| crystal | space group | functional | result |
|---|---|---|---|
| Gd2SnO2Cl4 | P-3m1 | r²SCAN+rVV10 | atomic volume 23 Å³/atom |
| PaN2 | Fm-3m | r²SCAN | ΔHf -1.4 eV atom⁻¹ |
| cubic thallium tetrathiophosphate (Tl₃PS₄) | No. 217 | r²SCAN, static, by perturbation theory | powder-averaged static SHG coefficient 15.70 pm/V; largest static nonlinear optical coefficient d for parallel polarisations 21.45 pm/V |
| tetragonal Li₃NaS₂ | No. 129 | HSE | calculated Eg^dir 4.41 eV |
| orthorhombic NaAs | No. 19 | r²SCAN | atomic volume 24 Å³/atom |
| orthorhombic CdMgCa | No. 62 | r²SCAN, from the optical spectrum | conduction-electron plasma energy 4.44 eV |
| monoclinic MgTl₂Si₃Se₈ | No. 15 | r²SCAN+rVV10 | ΔHf -0.7 eV atom⁻¹ |
| HoScNb2C4 | Imma | r²SCAN | ΔHf -0.7 eV atom⁻¹ |
| cubic SnCu₄Ti | No. 216 | r²SCAN+rVV10 | atomic volume 14 Å³/atom |
| Ag2Hg7P8Br6 | C2/m | r²SCAN | ΔHf -0.3 eV atom⁻¹ |
| Pb2ZrTiO6 | P4mm | r²SCAN, static, by perturbation theory | powder-averaged static SHG coefficient 10.82 pm/V; largest static nonlinear optical coefficient d for parallel polarisations 12.75 pm/V |
| tetragonal Nb₃As₂Se₅ | No. 107 | the Wannier-Mott model (on r²SCAN's masses and permittivity) | a_exc (Wannier-Mott) 30.8 Å; Eb (Wannier-Mott) 0.012 eV |
| orthorhombic BiPbCs | No. 44 | HSE | calculated Eg^dir 0.72 eV |
| triclinic POBr₉ | No. 2 | an independent-particle absorption spectrum (r²SCAN+D4, shifted to HSE06's gap) | ion-clamped dielectric constant within the independent-particle approximation (IPA) 4.30; zero-frequency birefringence at the independent-particle level 0.655; static refractive index in the independent-particle approximation 2.07; Abbe no. 8.5; calculated absorption onset relative to the band gap 0.68 eV |
| hexagonal CuKS | No. 194 | DD-r²SCANH with spin-orbit coupling | lowest direct band-to-band transition energy minus band gap in DD-r2SCANH 0.00 eV |
| rhombohedral Sn₂PS | No. 166 | r²SCAN | atomic volume 23 Å³/atom |